Calculated properties

According to TASK, interstitial O near the interface of Al2O3 on GaN(0001) (3.1 Å into the amorphous Al2O3 from interface 1, the Ga face, (0001), of GaN against Al2O3, bonded to 2 Al + 1 O at charge 0, bonded to 3 Al at charge -2) (remark: one site in one model; the same calculation in HSE06 missed its lab check) has an Et − Ev (0/-2), GaN of 0.29 eV. According to r²SCAN, interstitial H near the interface of SiO2 on the polar faces of GaN (4.8 Å into the GaN from interface 2, the N face, (000-1), of GaN against SiO2, bonded to 1 N at charge +1, bonded to 3 Ga at charge -1) (remark: one site in one model; one charge is only metastable; the same calculation in HSE06 missed its lab check) has an Et − Ev (+1/0), GaN of 3.10 eV.